Calculated properties

When the gas-phase reaction Al(N(CH3)2)2(acac) → Al(N(CH3)2)2(CH3) + CH3C(O)CHCO (acac: acetylacetonate) is calculated with RPBE//PBE0-D3(BJ) (remark: not checked against measurements), the reaction enthalpy at 298 K is 253.9 kJ mol⁻¹.
We ran harmonic transition-state theory on rev-vdW-DF2 on SiH4* + Cl* → SiH3* + HCl* on Rh(111) (4.0 Cl/nm² precoverage) (cell cross-section 1.01 nm^2) (remark: this method missed its lab check on clean surfaces' barriers; an adsorbed state may be short-lived; it may split as it lands; the saddle has no imaginary mode on a rigid slab; a lower path, on which other bonds change too, may exist; DFT didn't follow the whole path) and found that its log10 of the forward rate coefficient in s⁻¹ per surface site at 200 °C, for unit coverages of the reactants is 9.9, its log10 of the forward rate coefficient in s⁻¹ per surface site at 300 °C, for unit coverages of the reactants is 10.3 and its log10 of the forward rate coefficient in s⁻¹ per surface site at 400 °C, for unit coverages of the reactants is 10.6.
We ran r2SCAN on the N_{O}–N_{O} center in monoclinic zirconium dioxide (charge +4, at a 3-fold site of O, C1 symmetry, atom: the other of the defect's two N, with 1 N and 2 Zr as neighbours) and found that its maximum eigenvalue of the atom's 3×3 on-site Hessian block (all other atoms frozen) is 132.4 eV/Å², its intermediate principal value of the onsite force-constant tensor Φii (all other atoms clamped) is 7.11 eV/Å² and its minimum principal value of the onsite force-constant tensor Φii (all other atoms clamped) is 4.89 eV/Å².
We ran CCSD(T)//ωB97X-D3(BJ) on the gas-phase ion-pair formation e⁻ + (CH2SiCl2)2 → C2H4Cl3Si2⁺ (SMILES Cl[Si]1C[Si](Cl)(Cl)C1) (rearranged) + Cl⁻ + e⁻ (parent molecule: 1,1,3,3-tetrachloro-1,3-disilacyclobutane) (remark: not checked against measurements) and found that its thermodynamic threshold (T = 0 K) is 8.43 eV.
When the gas-phase dissociative ionization e⁻ + TeOF → TeO⁺ + F + 2 e⁻ is calculated with PBE0-D3(BJ)//ωB97X-D3(BJ) (remark: not checked against measurements), the thermodynamic threshold (T = 0 K) is 13.04 eV.
We ran scalar-relativistic PBE0 on an isolated pair of neutral Rh and Xe atoms (lowest electronic state found, classical scattering by the repulsive part of the potential, by centre-of-mass energy) (remark: not checked against measurements) and found that its cross section for momentum transfer at an energy of 100 eV is 5.40 Å², its cross section for momentum transfer at an energy of 300 eV is 3.54 Å², its cross section for momentum transfer at an energy of 1000 eV is 2.00 Å² and its cross section for momentum transfer at an energy of 3000 eV is 1.08 Å².
When the gas-phase dissociative electron attachment e⁻ + RhHCl → RhCl⁻ + H is calculated with B2GP-PLYP-D3(BJ)//ωB97X-D3(BJ) (remark: not checked against measurements), the thermodynamic threshold (T = 0 K) is 1.04 eV.
We ran PBE0-D3(BJ)//ωB97X-D3(BJ) on the gas-phase dissociative ionization e⁻ + InH(NMe2) → InH + NMe2⁺ + 2 e⁻ (remark: not checked against measurements; a ground state's spin is unsure; the ion is taken intact, though it has a lower isomer) and found that its thermodynamic threshold (T = 0 K) is 9.73 eV.
When F-substituted ZnO (P63mc, O-site dopant fraction 2.08%, dopant density 8.8×10²⁰ cm⁻³) (non-SOC calculation, ordered array of neutral impurities, host at its undoped r2SCAN lattice constants) is calculated with HSE06 on r2SCAN geometries (remark: this method missed its lab check), the c-axis electron conductivity mass of the pristine host under equivalent rigid-band n-type doping is 0.408 m_e and the conductivity effective mass perpendicular to c (pristine host, rigid-band model, same electron density) is 0.425 m_e.
We ran PBEsol + Boltzmann transport with a constant mean free path on NbSn2 (Fddd, #70) (structure optimized with r2SCAN, axes chosen so that c > b > a) (remark: the same calculation in r2SCAN missed its lab check; a component's sign depends on the scattering that is assumed) and found that its ordinary Hall coefficient R0 at 295 K in a weak field parallel to a (negative for electron-like carriers) is -2.29 ×10⁻¹⁰ m³/C, its initial slope dρ_H/dB of the ordinary Hall resistivity for B ∥ b at 295 K (negative if electron-like) is 2.74 ×10⁻¹⁰ m³/C, its normal Hall coefficient at 295 K in a weak magnetic field parallel to c (negative for n-type conduction) is 0.087 ×10⁻¹⁰ m³/C and its directional mean of the ordinary Hall coefficient for ωcτ ≪ 1 at 295 K (RH < 0 for electrons) is 0.179 ×10⁻¹⁰ m³/C.
When a shorted capacitor of tetragonal (P4mm) BaTiO3 (001) between Pt(001) electrodes (21 cation planes thick, ending in TiO2, fcc Pt strained to fit the film, abrupt single-domain model) is calculated with TASK on r2SCAN+rVV10 geometries (remark: the same calculation in HSE06 missed its lab check; carriers spilled into the film in r2SCAN+rVV10, so barriers and fields reflect a pinned band edge, not the interface), the electron barrier Φe at the interface with negative bound polarization charge is 0.48 eV, the conduction-band offset from the electrode Fermi level (P toward the interface) is -0.27 eV, the hole SBH at the interface on the tail side of the polarization vector is 2.13 eV and the p-type SBH (polarization into the interface) is 2.88 eV.
We ran optB88-vdW//r2SCAN+rVV10 on the reaction Hf(NMe2)4 → Hf(NMe2)3* + NMe2* (Hf(NMe2)4 = tetrakis(dimethylamido)hafnium) at a full inhibitor layer of 1,2,4-triazole (bound by triazole → C2H3N3*; 3.8 per nm²), less one molecule per cell, on clean (0001) surface of ruthenium (simulation cell cross-section 1.57 nm²) (remark: not checked against measurements; the inhibitors move aside, over an unknown barrier) and found that its ΔE_rxn (separated reactants → adsorbed products) is -1.60 eV.
When a single F atom on a freestanding h-BN monolayer with one B vacancy is calculated with r2SCAN+rVV10 (remark: not checked against measurements; roughly relaxed, and needn't be a minimum or a saddle), the energy relative to the free atom (held at the neck of the widest channel) is -1.78 eV.
When the dissociative attachment of a free electron to WF2Cl4 (gas phase, products WFCl4⁻ and F) is calculated with B2GP-PLYP-D3(BJ)//ωB97X-D3(BJ) (remark: not checked against measurements), the thermodynamic threshold (T = 0 K) is 0.89 eV.
We ran r2SCAN+rVV10//rev-vdW-DF2 on the reaction CH3* → CH2* + H* on Ni-terminated δ-Ni2Si(100) (axes b < a < c) (remark: the same calculation in rev-vdW-DF2 missed its lab check; the saddle has no imaginary mode on a rigid slab) and found that its barrier height from the adsorbed reactant to the transition state is 0.77 eV.
We ran HISS on a H_{i} center in β-silicon nitride (P63/m, #176) (M_tot = 0 μ_B at q = +1, M_tot = 1 μ_B at q = 0, metastable state at q = +1) (remark: a lower electronic state was found; one charge is never the lowest (negative U); one vibration describes it poorly; from an extrapolated curve; such values missed their lab check) and found that its dimensionless Huang–Rhys coupling constant S for the defect relaxing in charge state 0 from its charge +1 geometry is 38.
We ran TASK on D019 MoRh3 (P63/mmc) (remark: not checked against measurements) and found that its spin-summed Fermi surface area is 34.6 Å⁻², its average carrier speed at the Fermi level is 4.60 ×10⁵ m/s and its density of states at the Fermi level is 0.816 states/(eV atom).
We ran scalar-relativistic PBE0 on an isolated pair of neutral C and Tl atoms (lowest electronic state found, relative to the separate atoms) (remark: not checked against measurements; lacks spin-orbit coupling, which matters here) and found that its interaction energy at a separation of 0.8 Å is 153.0 eV, its interaction energy at a separation of 0.9 Å is 93.69 eV, its interaction energy at a separation of 1 Å is 58.38 eV, its interaction energy at a separation of 1.1 Å is 36.51 eV, its interaction energy at a separation of 1.2 Å is 22.60 eV and its interaction energy at a separation of 1.3 Å is 13.63 eV.
When ML SnS (SnS structure) (nonpolar phase at the polar phase's lattice constants, under +4% biaxial strain) is calculated with r2SCAN+rVV10 (remark: not checked against measurements), the total energy with respect to the polar structure is 252.01 meV per 4-atom cell.
We ran HSE06 on r2SCAN geometries on an In atom (neighbours O at 2.10, 2.12, 2.13, 2.20 and 2.23 Å; nearest metal Zn at 2.87 Å; 2.47 Å from the defect) at interstitial H (charge +1; as a hydroxyl; nearest metals In at 2.5 Å, Zn at 2.6 Å, In at 2.8 Å, In at 2.8 Å and Zn at 2.8 Å) in amorphous multicomponent oxide with In, Ga and Zn cations in a mole ratio of 3:1:1 (remark: such values missed their lab check, which had only other elements; a learned potential made the glass; includes a lasting rearrangement of the glass) and found that its ¹¹⁵In NMR quadrupolar coupling parameter C_Q is 330 MHz and its electric field gradient asymmetry parameter is 0.35.
When MoF5(ads) on Mo(111) is calculated with rev-vdW-DF2 (remark: some starts fell apart, so it may be short-lived), the shortest Mo(adsorbate)–Mo(surface) bond length is 2.70 Å, the shortest F–Mo bond length between adsorbate and surface is 2.04 Å and the d_max(Mo-F) within the adsorbate is 2.18 Å.
We ran ωB97M-V//ωB97X-D3(BJ) on the gas-phase dissociative ionization e⁻ + Ti(NEtMe)4 → Ti(NEtMe)3 + NEtMe⁺ (rearranged) + 2 e⁻ (remark: not checked against measurements) and found that its thermodynamic threshold (T = 0 K) is 8.43 eV.
We ran PBEsol on anatase TiO2 co-doped with 1 Zn substituting for Ti and 2 interstitial H per 8 formula units (lowest-energy config. found, stress σ = 0, s.g. P1) (remark: not checked against measurements) and found that its min. optical phonon freq. at Γ (26 atoms/cell, no NAC) is 77 1/cm and its highest Γ-point optical phonon frequency (26-atom cell, without LO-TO splitting) is 2910 1/cm.
We ran r2SCAN-D4//ωB97X-D3(BJ) on the gas-phase protolysis Si(CH3)3(N(CH3)2) + HI → SiI(CH3)3 + HN(CH3)2 (remark: the same calculation in ωB97M-V missed its lab check on activation energies) and found that its relative enthalpy ΔH of the singlet TS in step 2 of 2 at 298 K (separated reactants as zero) is 6.8 kJ mol⁻¹.
We ran PBE0-D3(BJ)//ωB97X-D3(BJ) on the dissociation of SnH2(C2H4) into SnH(C2H4) and H in the gas phase (remark: not checked against measurements) and found that its dissociation energy at 0 K is 2.46 eV.
When gaseous NiHCl is calculated with ωB97M-V//ωB97X-D3(BJ) (remark: the singlet is spin-contaminated, so the true gap may be twice this), the ΔEST (singlet minus triplet) is 43.7 kJ mol⁻¹.
We ran rev-vdW-DF2//r2SCAN+rVV10 on a full inhibitor layer of iodoethane (bound by EtI → C2H5* + I*) on clean (111) surface of copper (2.7 molecules per nm² in a 1.48 nm² surface cell) (remark: r2SCAN+rVV10 missed its lab check on layers' densities and losses) and found that its mean ΔE_rxn per molecule is -1.38 eV and its reaction energy for refilling the vacancy left by the most weakly bound molecule is -1.46 eV.
When the gas-phase ligand exchange Ir(EtCp)(chd) + AlH3 → IrH(chd) + AlH2(EtCp) (chd: 1,3-cyclohexadiene) is calculated with transition-state theory with Eckart tunneling on ωB97M-V//ωB97X-D3(BJ) (remark: not checked against measurements; in ωB97M-V at 300 °C it's limited by the products' separation, so only an upper bound), the common logarithm of the high-pressure limiting rate coefficient in cm³ molecule⁻¹ s⁻¹ at 100 °C is -29.9, the common logarithm of the high-pressure limiting rate coefficient in cm³ molecule⁻¹ s⁻¹ at 200 °C is -24.9, the common logarithm of the high-pressure limiting rate coefficient in cm³ molecule⁻¹ s⁻¹ at 300 °C is -21.7 and the common logarithm of the high-pressure limiting rate coefficient in cm³ molecule⁻¹ s⁻¹ at 400 °C is -19.4.
When the reaction B-O + HCl → B-Cl + H-O of one molecule with one B-O bond in BPSG with an atomic ratio B:P:Si = 3:2:14 (modeled as Si28B6P4O75) (local environment of one typical 1.35 Å bond: 3 O around the attacked B, 1 B and 1 Si around the departing O, with a 142° bond angle at the latter) is calculated with transition-state theory on r2SCAN+rVV10 (remark: not checked against measurements; the glass is a bond-switching model; the highest of 2 saddles; no tunnelling or back reaction), the log10 prefactor (s⁻¹, incl. ZPE term, 900 °C) is 11.8.
We ran HSE06 on wurtzite ZnO with Ga on 4.17% of the cation sites and compensating vacancies on 2.08% of the cation sites (stress-free, one quasi-random Zn45Ga2O48 cell, single domain) (remark: not checked against measurements) and found that its C11 is 203 GPa, its C12 is 113 GPa, its C13 is 98 GPa, its C33 is 206 GPa and its C44 is 42 GPa.
We ran r2SCAN+rVV10 on WF6 adsorbed on TiN(111), with a full layer of NH in the places of the next N (coverage 1.08 per nm², intact) (remark: an idealized termination) and found that its net Bader charge of the adsorbate is -0.67 e, its Φ(with adsorbate) − Φ(without adsorbate) is 2.53 eV and its magnitude of the net Hirshfeld spin moment on the adsorbate is 0.69 Bohr magnetons.
We ran RPBE at r2SCAN's lattice on Mg on Al's site next to interstitial H in alpha-Al2O3 (R-3c) (charge 0, C1 symmetry, local vibrational mode: the 2nd highest of 3, a bend or wag of H across its bond to O) and found that its mode frequency (harmonic) is 1346 1/cm.